Calculated properties

When BH2 adsorbed on Rh(211) precovered with 1.7 hfac per nm² (1.78 nm² cell, hfac: hexafluoroacetylacetonate) is calculated with rev-vdW-DF2 (remark: the layer has a lower arrangement that the search missed; the search may have missed a lower arrangement of the layer), the shortest interfacial B–Rh bond, adsorbate B to surface Rh is 2.08 angstrom, the shortest interfacial H–Rh bond, adsorbate H to surface Rh is 1.81 angstrom and the longest B-H bond length in the adsorbate is 1.35 angstrom.